{"formula": "WTaB", "sg": "Cm", "xc": "DFT (r2SCAN)", "ΔEf [eV/atom]": -0.5}
{"formula": "Ba2CaTeO6", "sg": "Fm-3m", "case": "(111) surface", "xc": "DFT (r2SCAN)", "γ_surf [J/m2]": 1.2}
{"formula": "Co2ZrSi2 (105)", "sg": "I4/mmm", "case": "no spin", "xc": "DFT-PBEsol", "γ_surf [J/m2]": 2.4}
{"formula": "MgSr2Sb2", "sg": "Cmc2_1", "xc": "r2SCAN+rVV10", "average volume per atom [A^3/atom]": 34}
{"formula": "Ga7Li2", "sg": "Cm", "xc": "the study of doping limits (r2SCAN, against HSE06's band edges)", "EC − EF at the n-type doping limit [eV]": 0.06, "p-type dopability limit above the valence band edge [eV]": -0.35}
{"formula": "Sc2Ge2O7", "sg": "P2_1/c", "xc": "DFT (r2SCAN)", "ΔEf [eV/atom]": -2.7}
{"formula": "β-NbBiO4 (10-1)", "xc": "DFT (r2SCAN)", "γ_surf [J/m2]": 0.7}
{"formula": "Cu9BaSi4 (110)", "sg": "I4/mcm", "xc": "DFT (r2SCAN)", "workfunction [eV]": 2.9}
{"formula": "PbBa2Sb2O8", "sg": "R-3m", "xc": "DFT (r2SCAN)", "compression modulus [GPa]": 77}
{"formula": "BiGa11Nb18", "sg": "C2", "case": "dilute Bi solute", "xc": "DFT (r2SCAN)", "impurity solution enthalpy [eV]": 1.27, "dopant solution enthalpy ΔH_sol at the solid solubility limit [eV]": 1.44, "change in supercell volume induced by a single dopant atom [Å^3]": 11.2, "vacancy–solute binding energy Eb [eV]": 1.19}
{"formula": "VCa2O3", "sg": "C2/m", "xc": "hybrid DFT (HSE06)", "magnetization M [μ_B/atom]": 0.0}
{"formula": "Ag2SnTe2Se", "sg": "Cmc21", "case": "(100) surface", "xc": "r2SCAN+rVV10", "electron affinity at the semilocal level [eV]": 4.89, "semilocal IP [eV]": 5.05}
{"formula": "MgDy2Si2 (211)", "sg": "P4/mbm", "xc": "DFT (r2SCAN)", "workfunction [eV]": 3.6}
{"formula": "HfSc4N5", "sg": "Immm", "case": "point defect Mg(i)", "xc": "DFT (r2SCAN)", "binding energy of a single interstitial Mg atom [eV]": -7.01, "intercalation voltage for one added Mg atom [V]": -3.51, "volume occupied by a single inserted Mg atom [Å^3]": 16.0, "M_tot(host cell + one Mg atom) − M_tot(host cell) [μB]": 0.00}
{"formula": "NiZr3B3 (010)", "sg": "Cmcm", "case": "no spin", "xc": "DFT (r2SCAN)", "γ_surf [J/m2]": 2.1}
{"formula": "Tm3RhGe2", "sg": "Pnma", "xc": "DFT (r2SCAN)", "ΔEf [eV/atom]": -1.0}